Calculated properties

When orthorhombic PrOS (Cmce, orthorhombic) is calculated with hybrid DFT (HSE06), the volume is 19 Å³ per atom.
We ran r2SCAN+rVV10 on the (0 0 1) face of orthorhombic CrTh2N3 (Immm, orthorhombic) and found that its work function is 2.1 eV.
When tetragonal RaAgAs (P4/nmm, tetragonal) is calculated with r2SCAN+rVV10, the formation energy is -0.7 eV per atom.
We ran DFT (r2SCAN) on tetragonal Y3BiO4Br4 (P4mm, tetragonal) and found that its volume is 21 Å³ per atom.
When hexagonal SmTh2Al6 (P6/mmm, hexagonal) is calculated with DFT (r2SCAN) (remark: 4f moments left out), the net magnetic moment is 0.0 μB per atom.
When orthorhombic Li3ZnInS4 (Pmn21, orthorhombic) is calculated with DFT (r2SCAN), the net magnetic moment is 0.0 μB per atom.
We ran DFT (r2SCAN) on CaMgAg2 (Fm-3m) and found that its density is 5.37 g/cm³, its energy above competing phases is 35 meV/atom, its cohesive energy is 2.61 eV/atom and its states at Fermi level is 0.46 per eV per atom.
When trigonal Cs3AcAsO3(AsO4) (P3m1, trigonal) is calculated with DFT (r2SCAN), the net magnetic moment is 0.0 μB per atom.